Computed values

Lu3Ni5O12 (space group Ia-3d); r²SCAN+U; E_hull 116 meV atom⁻¹; density 7.63 g/cm3